Calculated properties

formula  space group  system  lab value  theory  remark  workfunction [eV]
Pb3SiC2  -  neutral Si monovacancy in a sheet, 24-site supercell  -  DFT-PBEsol  doubtful  4.6
CuNi  C2/m  (001) slab, t_film = 8.4 Å  -  DFT (LDA)  -  5.0
Ni2PAs  P-6m2  (11-20) slab, t_film = 3.5 Å  -  DFT (LDA)  -  4.8
MnNiP  Pnma  (010) surface, 5.2 Å film  -  DFT-PBE  -  4.6
C49 titanium disilicide  Cmcm  (001) slab, t_film = 3.5 Å  TiSi2 (Fddd): work function = 3.95 eV  revPBE  -  4.0
CrVP2  Imm2  (010) surface, 6.3 Å film  -  DFT (LDA)  -  5.0
Al2Ru6Nb3Ti  P-3m1  (10-10) slab, t_film = 3.8 Å  -  rev-vdW-DF2  -  4.4
Ti2CN  P4/mmm  (110) slab, t_film = 10.7 Å  -  DFT-PBE  -  3.5
NiTiSi2  -  (100) slab, around 8 Å in thickness, indices relative to the ordered structure's axes, outermost Ti exchanged for Ta  -  DFT (r2SCAN)  -  4.5
yuanjiangite (SnAu)  -  (10-10) slab, t_film = 7.5 Å  -  DFT-PBEsol  -  4.2
Ni4As3Bi  Imm2  (100) slab, t_film = 7.3 Å  -  DFT (LDA)  -  4.9
Co2MoTi3  Fmm2  (110) slab, t_film = 6.4 Å  -  DFT-PBE  -  4.2
VMn  Pm-3m  (110) slab, t_film = 8.0 Å  -  DFT-PBE  doubtful  4.8
SnSi3CGe3  Cm  (010) surface, 7.6 Å film  -  DFT-PBEsol  -  4.0
fcc nickel  -  (311) slab, t_film = 8.3 Å  Ni (Fm-3m): work function = 5 eV (approximate, surface before oxidation)  DFT-PBE  -  4.3
BiSbSeTe2  -  Sn substituting for Bi in a sheet, 1 in 4  -  DFT-PBE  -  4.9
Al3Ag  P2/c  (010) slab, t_film = 11.5 Å  -  DFT-PBE  -  4.2
hcp lanthanum  P6_3/mmc  (0001) slab, t_film = 15.2 Å  La (α, hexagonal, P63/mmc): work function = 3.5 eV  r2SCAN+D3(BJ)  -  3.2
Sn2TiSe6  C2/m  two-dimensional structure, 1 monolayer  -  DFT (LDA)  -  5.9
BiSn  Cmce  (001) slab, t_film = 6.5 Å  -  DFT-PBE  -  3.8
InNi2Sb  Pmn2_1  (100) slab, t_film = 3.8 Å  -  AM05  -  4.1
NbTaN2  Pmm2  (010) slab, t_film = 13.2 Å  -  DFT (r2SCAN)  -  4.4
GaInSb2  Cm  (010) slab, t_film = 8.6 Å  -  DFT-PBEsol  -  4.4
RuIr  R-3m  (11-20) surface, 8.0 Å film  -  rev-vdW-DF2  -  4.9
CSi3  R3m  (11-20) slab, t_film = 10.0 Å  -  WC  -  4.6
HfSn  -  (11-20) film, about 8 Å thick  -  DFT (LDA)  -  3.9
W2Nb2S4Te3Se  -  two-dimensional structure  -  DFT-PBEsol  -  5.6
VZrS2Se2  Pm  two-dimensional structure, 1 monolayer  -  vdW-DF2  -  5.7
Mo2WSi6  C222  (001) slab, t_film = 6.6 Å  -  hybrid DFT (HSE06)  -  4.3
TiZrN2  Pmmn  (100) slab, t_film = 7.7 Å  -  DFT-PBE  -  3.5
SnGaAg2  P-6m2  (11-20) slab, t_film = 4.8 Å  -  DFT-PBEsol  -  4.3
Al2Mg  Cmcm  (100) slab, t_film = 4.2 Å  -  DFT-PBE  -  3.9